{"compound": "Sc₂MgZn₃", "space_group": "P4/mmm, tetragonal", "method": "r2SCAN meta-GGA", "mean Bader charge (Sc) [e]": 1.43, "mean Bader charge (Mg) [e]": 1.53, "mean Bader charge (Zn) [e]": -1.46}
{"compound": "CaInUCl₆", "space_group": "P3̄1c, trigonal", "method": "r2SCAN+U", "electron effective mass [electron masses]": 2.90}
{"compound": "InGa6Al", "space_group": "P4/mmm", "method": "r2SCAN meta-GGA", "permittivity at 633 nm (ε1)": -60, "permittivity at 633 nm (ε2)": 21}
{"compound": "ScTiNi₄", "space_group": "F4̄3m, cubic", "method": "r2SCAN meta-GGA", "plasma frequency [eV]": 3.25, "rms Fermi velocity [×10⁵ m/s]": 2.51, "resistivity times mean free path [×10⁻¹⁶ Ω m²]": 12.7}
{"compound": "Ba₃GaO₄F", "space_group": "I4/mcm, tetragonal", "method": "r2SCAN meta-GGA", "electron mass (in the ab plane) [m_e]": 1.1, "electron mass (along c) [m_e]": 0.68}
{"compound": "Fe3Pa(BO3)4", "space_group": "P1", "method": "r2SCAN+U", "mean Bader charge (Fe) [e]": 1.70, "mean Bader charge (Pa) [e]": 3.05, "mean Bader charge (B) [e]": 2.42, "mean Bader charge (O) [e]": -1.49}
{"compound": "YScSe₂", "space_group": "R3m, rhombohedral", "method": "r2SCAN meta-GGA", "volume [Å³ per atom]": 22.4}
{"compound": "Ti₅Se₄", "space_group": "I4/m, tetragonal", "method": "HSE06 hybrid DFT", "calculated band gap [eV]": 0.00}
{"compound": "1T-titanium diselenide", "method": "r2SCAN+rVV10", "interband ε2 (0.5 eV)": 3.1, "interband ε2 (0.75 eV)": 13, "interband ε2 (1 eV)": 14, "interband ε2 (1.25 eV)": 17, "interband ε2 (1.5 eV)": 23, "interband ε2 (2 eV)": 9.3}
{"compound": "RbTlTiO₃", "space_group": "Cmcm, orthorhombic", "method": "r2SCAN shifted to the HSE06 gap", "refractive index at 589 nm (along a)": 2.06, "refractive index at 589 nm (along b)": 2.06, "refractive index at 589 nm (along c)": 2.02}
{"compound": "HfNiBC", "space_group": "P4/nmm, tetragonal", "method": "r2SCAN meta-GGA", "states at the Fermi level [per eV per atom]": 0.49}
{"compound": "cesium hexabromoniobate(V)", "space_group": "C2/c, monoclinic", "method": "r2SCAN+rVV10", "nearest neighbours (Nb–Br) [Å]": 2.52, "nearest neighbours (Cs–Br) [Å]": 3.72}